AlCrO3(AsO4) (space group P1) / DFT (r2SCAN) / net magnetic moment 0.00 μB/atom
RaBaFeWO6 (space group Cccm) / r2SCAN+U / net magnetic moment 0.00 μB/atom
Li2Co3F12 (space group P1) / r2SCAN+U (remark: the magnetic order is undecided) / net magnetic moment 0.06 μB/atom
CaAgAs (space group P-62m) / DFT (r2SCAN) / net magnetic moment 0.00 μB/atom